| Compound | Space group | System | Method | Result |
|---|---|---|---|---|
| AgZnTe2 | Amm2 | - | r²SCAN | DOS near EF (about ±0.4 eV) 0.520 states/eV per atom |
| Cu1 Ni2 Sc3 | P3̄m1, No. 164 | -2.4% biaxial strain in the (0001) plane | WC | DOS near EF (about ±0.4 eV) 0.714 states/eV per atom |
| In1 Ni9 Sn2 | P6̄m2, No. 187 | - | AM05 | DOS near EF (about ±0.4 eV) 1.403 states/eV per atom; degree of spin polarisation around EF -43.27 %; largest single-site spin moment (m_max) 0.638 μB |
| ScTiNb2Si2 | Ima2 | - | r²SCAN+SOC | DOS near EF (about ±0.4 eV) 0.673 states/eV per atom |
| F6 Nb1 V1 | I4/mmm, No. 139 | +2% biaxial strain in the (110) plane | BEEF-vdW | DOS near EF (about ±0.4 eV) 0.515 states/eV per atom; largest single-site spin moment (m_max) 2.449 μB |
| Cl2 Ni1 O2 Sr2 | I4/mmm, No. 139 | spins alternating (001) planes | r²SCAN | DOS near EF (about ±0.4 eV) 0.242 states/eV per atom; largest single-site spin moment (m_max) 1.072 μB |
| V5Ge3 | P63/mcm | -3% biaxial strain in the (0001) plane | r²SCAN | DOS near EF (about ±0.4 eV) 0.692 states/eV per atom; degree of spin polarisation around EF 3.26 %; largest single-site spin moment (m_max) 0.906 μB; E_strain 35.92 meV atom⁻¹; mean in-plane stress σ∥ (positive = tensile) -14.09 GPa |
| Cu1 La4 O7 | C2/m, No. 12 | -1.6% uniaxial strain along [100] | PBEsol | DOS near EF (about ±0.4 eV) 0.062 states/eV per atom; E_strain 1.718 meV atom⁻¹; stress along the uniaxial loading direction (positive for tension) -2.295 GPa |
| Hg1 Pb2 Sn3 Te6 | C2/m, No. 12 | -1.6% uniaxial strain along [010] | PBEsol | DOS near EF (about ±0.4 eV) 0.313 states/eV per atom; stress along the uniaxial loading direction (positive for tension) -0.760 GPa |
| Al7 As3 Bi2 P2 | R3m, No. 160 | - | AM05 | DOS near EF (about ±0.4 eV) 0.080 states/eV per atom |
| Ruddlesden–Popper SRO327 | I4/mmm, No. 139 | +2% biaxial strain in the (110) plane, other dimensions held | HSE06 | DOS near EF (about ±0.4 eV) 0.194 states/eV per atom; degree of spin polarisation around EF -93.32 %; largest single-site spin moment (m_max) 1.284 μB |
| C4 N5 S3 | P1̄, No. 2 | -1% uniaxial strain along [010] | HSE06+D3(BJ) | DOS near EF (about ±0.4 eV) 0.153 states/eV per atom |